Q: What does r2SCAN meta-GGA give for the (10-17) surface of Hf2Nb2C3 (R-3m)?
A: The workfunction is 4.0 eV.

Task: estimate the r2SCAN meta-GGA result for ReIr3 (20-21) (P63/mmc, #194).
Answer: workfunction 5.4 eV

Task: estimate the r2SCAN meta-GGA result for the (411) surface of La12Ni6Pb (Im-3) (no spin).
Answer: workfunction 2.7 eV

Q: What does r2SCAN+rVV10 give for Zr2Se3 (001) (C2/m, #12)?
A: The workfunction is 3.4 eV.